Computed values

* BaPtZn3 (010) (Cmc21), 18.0 Å thick film: HSE06 (remark: doubtful: it includes the strain energy of another functional's geometry) surface energy 0.48 J/m2